First-principles data

We ran HSE06 hybrid DFT on Bi on Se's site in 2H-WSe2 (P63/mmc) (remark: spin-orbit coupling matters here, and is left out; not checked against measurements) and found that its transition level ε(0/1-) measured from the VBM is 0.26 eV and its transition level ε(0/1-) measured down from the CBM is 1.26 eV. We ran scalar-relativistic r2SCAN on an isolated neutral Mg–Ge atom pair (lowest electronic state found, classical scattering by the repulsive part of the potential, Mg striking Ge at rest, by laboratory energy) (remark: not checked against measurements) and found that its S_n at 133 eV is 151 eV Å², its S_n at 400 eV is 265 eV Å², its S_n at 1335 eV is 433 eV Å² and its S_n at 4004 eV is 593 eV Å². We ran r2SCAN+rVV10 on Gd-doped wurtzite GaN with Gd on 33.3% of cation sites ((0001) film at +1% biaxial strain, one quasi-random Ga32Gd16N48 cell) (remark: this method missed its lab check) and found that its ε_xx^∞ (x ⊥ c) is 6.31 and its optical dielectric constant along the c-axis is 6.30. When Si on N's site in wurtzite GaN (P63mc) (net spin 0 μB at charge +5 and 1 μB at charge +4) is calculated with HISS (remark: it has rearranged away from the named sites; one charge is never the lowest (negative U); the same atoms are lower as another defect; an unsure charge correction; this method missed its lab check), the transition level ε(5+/4+) measured from the VBM is 1.10 eV and the transition level ε(5+/4+) measured down from the CBM is 2.96 eV. We ran HSE06 hybrid DFT on the monoclinic P21/c phase of ZrO2 with 6.25 cat.% Sc, a compensating O-vacancy site fraction of 1.56% and an uncompensated one of 1.56% (stress-free, one quasi-random Zr30Sc2O62 cell) (remark: not checked against measurements) and found that its ε_r^S (static, mean) is 18.9, its average high-frequency dielectric constant ε_∞ is 4.61, its lowest principal clamped static permittivity ε^S is 16.4, its middle eigenvalue of the static dielectric tensor at fixed strain is 19.5 and its largest principal low-frequency dielectric constant, clamped (fixed strain) is 20.9. We ran r2SCAN+rVV10 on r2SCAN geometries on an added Mo atom in a-GeO2 (mean over cells' lowest sites) (remark: not checked against measurements; a learned potential made the glass) and found that its transition level ε(3+/2+) measured from the VBM is 1.26 eV, its transition level ε(2+/1+) measured from the VBM is 1.71 eV and its transition level ε(1+/0) measured from the VBM is 3.06 eV. When an isolated neutral As–Au atom pair (lowest electronic state found, head-on collision, by centre-of-mass energy) is calculated with scalar-relativistic CCSD(T) (remark: not checked against measurements), the r_min at 1 eV is 1.860 Å, the r_min at 3 eV is 1.776 Å, the r_min at 10 eV is 1.614 Å, the r_min at 30 eV is 1.411 Å, the r_min at 100 eV is 1.161 Å and the r_min at 300 eV is 0.928 Å. When an O atom (bonded to 1 Ga and 2 Zn at 1.83 to 1.98 Å) (the higher in coupling of 2 such) in amorphous GaZnO_x (Ga/Zn = 1/5) (defect-free, quenched sample 2) is calculated with LAK on r2SCAN geometries (remark: such values missed their lab check; a learned potential made the glass), the ¹⁷O QCC (C_Q) is 3.80 MHz. We ran r2SCAN meta-GGA on an O atom (bonded to 2 In and 1 Ga; 3.38 Å from the defect) at interstitial H (charge -1; as a hydroxyl; nearest metals Ga at 2.5 Å, Ga at 2.6 Å, Ga at 2.9 Å, Ga at 3.0 Å and Zn at 3.2 Å) in a-In–Ga–Zn–O with cation ratio In:Ga:Zn = 1:2:1 (remark: not checked against measurements; a learned potential made the glass; metals trap two of the electrons, and in HSE06 such forms are almost never as stable as charge +1; without the cell's charged background, about 0.2 eV higher per unit of positive charge; with the core hole its sign may differ) and found that its ΔE_B(O 1s, initial state) with respect to the pristine-film O average is -0.46 eV and its O 1s binding energy shift without final-state effects, relative to the same atom in the absence of the defect is -0.08 eV. We ran PBE0-D4//rev-vdW-DF2 on gaseous Be2Cl4 in the saturated vapor over solid BeCl2 (chain structure, space group Ibam, 2 formula units per primitive cell) (remark: the same calculation in rev-vdW-DF2 missed its lab check on differences between like compounds; melting and decomposition are ignored) and found that its vapour-phase mole fraction at the temperature where the vapour pressure reaches 1 Torr is 0.39. When a free-standing (100) film of 6 cation layers cut from antipolar orthorhombic (Pbca) HfO2 (indexed on a 10.0 × 5.2 × 5.0 Å cell, 1×2 cell, bare) is calculated with r2SCAN on r2SCAN+rVV10 geometries (remark: not checked against measurements), the surface energy (mean of both faces) is 2.10 J/m2, the E − E(bulk monoclinic P21/c) is 617.5 meV per cation, the bulk energy of the parent phase with respect to monoclinic P21/c bulk is 44.1 meV per cation and the magnitude of the vacuum-level step across the film is 0.01 eV. When an O atom (neighbours Zn at 2.01 Å (which has 4 O), In at 2.08 Å (4 O), In at 2.19 Å (6 O), In at 2.20 Å (6 O); 4.0 Å from the defect) at an O vacancy holding one H (charge 0; as H on metal; the missing O was bonded to 1 In and 2 Zn; nearest metals Zn at 1.8 Å, Zn at 2.2 Å, Zn at 2.8 Å, In at 3.0 Å and Zn at 3.3 Å) in a-In–Ga–Zn–O with cation ratio In:Ga:Zn = 1:1:2 is calculated with HSE06 on r2SCAN geometries (remark: not checked against measurements; a learned potential made the glass; it may ionize in a larger cell; this form is never the stable one in HSE06), the oxygen-17 isotropic hyperfine coupling (HFC) is -87.0 MHz, the smallest-magnitude ¹⁷O A-tensor principal component is -76.0 MHz, the oxygen-17 principal hyperfine parameter A of intermediate magnitude is -76.0 MHz and the principal ¹⁷O HFCC (largest in magnitude) is -108 MHz. We ran LAK on r2SCAN geometries on an O atom (bonded to 1 In and 2 Ga at 1.85 to 2.06 Å) in a-In–Ga–Zn–O with cation ratio In:Ga:Zn = 3:1:2 (defect-free, quenched sample 3) (remark: such values missed their lab check; a learned potential made the glass) and found that its ¹⁷O QCC (C_Q) is 4.22 MHz. When the reaction iPrOH → OiPr* + H* (by O-H scission; iPrOH = isopropanol) on bare ruthenium(0001) (1.01 nm² cell) is calculated with optB88-vdW//r2SCAN+rVV10 (remark: r2SCAN+rVV10 missed its lab check on barriers), the transition-state energy relative to the adsorbed state is 0.76 eV and the E_TS relative to the separated reactants is -0.18 eV. We ran DD-PBE0 on interstitial molecular N2 in amorphous indium zinc oxide (In:Zn = 1:5) (at a site beside a void where it rests at charge 0 as an N2 molecule, with N bonded to no metal, and N bonded to Zn at 2.21 Å, Fermi level at the conduction band minimum, against N2 gas) (remark: a learned potential made the glass; not checked against measurements; without dispersion; one site in one model) and found that its energy required to form the defect in charge state 0 is 1.69 eV. We ran scalar-relativistic r2SCAN on an isolated neutral Mn–Rb atom pair (lowest electronic state found) and found that its highest occupied molecular orbital (HOMO) energy at r = 3.25 Å is -2.49 eV and its highest occupied molecular orbital (HOMO) energy at r = 3.5 Å is -2.52 eV. We ran transition-state theory on r2SCAN+rVV10 on the reaction [CH3O3S]* + Hf(NMe2)4 → NMe2* + [CH3O3S]Hf(NMe2)3 (Hf(NMe2)4 = tetrakis(dimethylamido)hafnium) at a full inhibitor layer of methanesulfonic acid (bound by MeSO3H + NH2* → CH3SO3* + NH3; 3.4 per nm²) on amorphous Si3N4 with 4.3 NH2 and 4.3 NH per nm² (1.16 nm² cell, gas at 10 Pa) (remark: not checked against measurements; a higher saddle may lie on the way; an unconfirmed saddle; its edge-sharing tetrahedra may be unusually reactive; one patch of a glass that a learned potential made; the slab has a lower form; with estimated vibrations) and found that its log10 of the net rate per site in s⁻¹ at 150 °C, ignoring competing reactions is -40.9, its log10 of the net rate per site in s⁻¹ at 250 °C, ignoring competing reactions is -34.4 and its log10 of the net rate per site in s⁻¹ at 350 °C, ignoring competing reactions is -29.9. We ran ωB97X-D3(BJ) on the gas-phase reaction SiCl(CH3)3 + Si(OOH)(OSiH3)3 → Si(CH3)3(OOSi(OSiH3)3) + HCl (second reactant: a molecular model of a hydroperoxide; surface modeled: silica) and found that its molar reaction entropy Δ_rS at T = 298 K and p = 1 bar is -41.0 J/(mol K) and its zero-point energy correction to the reaction enthalpy is -10.9 kJ mol⁻¹. When the H3PO4-promoted aqueous hydrolysis of the Si-Si bond of Si(SiH3)F2-SiH3 (Si cluster model) (3 further explicit waters, etchant at 1 mol/L, associative path) is calculated with r2SCAN-D4/SMD//B3LYP-D4 (remark: this method missed its lab check), the Gibbs free energy of the reactant complex relative to the separated reactants at 25 °C is 16.5 kJ mol⁻¹, the free energy of TS1 (Si–O formation with H transfer) relative to the isolated reactants at 25 °C is 50.6 kJ mol⁻¹, the ΔG(separated reactants → intermediate adduct) at 25 °C is 33.1 kJ mol⁻¹, the Gibbs free energy of TS2 (Si–Si cleavage with 2 H transfers) relative to the separated reactants at 25 °C is 80.8 kJ mol⁻¹ and the free energy of the product complex with respect to the isolated reactants at 25 °C is -92.7 kJ mol⁻¹. We ran rev-vdW-DF2 on the reaction Zn(C2H5)(hfac)* → Zn(hfac)* + C2H5* on Cu(111) (hfac: hexafluoroacetylacetonate) and found that its Zn-C separation at the saddle point for the dissociating bond is 2.70 Å, its magnitude of the TS imaginary frequency with the slab atoms held fixed is 70 cm-1, its net Bader charge of the adsorbate at the transition state is -0.17 e and its ZPE difference between transition state and initial state is 0.00 eV. When the etch step *Zn + *OH + HF(g) → *Zn-F + H2O(g) (HF turning OH into H2O, with its F going to Zn; once the site has reacted with 1 HF) on bare amorphous InGaZnO4 (1.16 nm² cell) is calculated with r2SCAN+rVV10 (remark: not checked against measurements; a barrierless path may exist; one patch of a glass that a learned potential made; the saddle may be that of another motion), the activation energy barrier, intermediate as reference is 0.26 eV and the transition state energy with respect to the separated reactants is -0.13 eV. When the reaction Al-O + NH3 → Al-NH2 + H-O of one molecule with one Al-O bond in amorphous phase of Al2O3 (at one 1.91 Å bond picked as typical, with the attacked Al bonded to 5 O, and the leaving O to 4 Al at angles of 91°, 92° and 156° to the bond) is calculated with transition-state theory on r2SCAN+rVV10 (remark: not checked against measurements; a learned potential made the glass; other bonds change too; includes the molecule's move from another atom, where it may react more easily; rough, as the saddle's unstable mode wasn't resolved; the attacked bond doesn't fully break; the starting state may be no true minimum; no tunnelling or back reaction), the log₁₀ A (pre-exponential factor A in s⁻¹, with zero-point correction, 25 °C) is 13.4, the log₁₀ A (pre-exponential factor A in s⁻¹, with zero-point correction, 400 °C) is 12.7 and the log₁₀ A (pre-exponential factor A in s⁻¹, with zero-point correction, 900 °C) is 12.5. We ran transition-state theory on r2SCAN+rVV10 on the reaction Si-O + H2O → Si-OH + H-O of one molecule with one Si-O bond in amorphous SiOCN containing 11 atomic percent hydrogen (modeled as Si40O40N18C10H14) (at one 1.66 Å bond picked as typical, with the attacked Si bonded to 2 O, 1 N and 1 C, and the leaving O to 2 Si at an angle of 120° to the bond) (remark: not checked against measurements; the glass is a bond-switching model; may be several orders of magnitude too high; the attacked bond doesn't fully break; no tunnelling or back reaction) and found that its log₁₀ k (k in s⁻¹, from the reactant complex, 25 °C) is -20.6 and its common logarithm of the rate per bond in s⁻¹ at sorption equilibrium with 1 bar of gas at 25 °C is -20.8. When the second transition state in the aqueous cleavage of the Si-C bond of Si(OH)3-CH2SiH3 (a cluster model of SiC or SiCO) by OH⁻ (4 further explicit waters, etchant at 1 mol/L, associative path; at this point: Si-C breaks and H transfer) is calculated with ωB97M-V/SMD//B3LYP-D4, the Wiberg bond index of the Si–C bond to the leaving group is 0.17, the central Si atomic charge (IAO) is 1.89 e and the IAO atomic charge on the departing C atom is -1.25 e.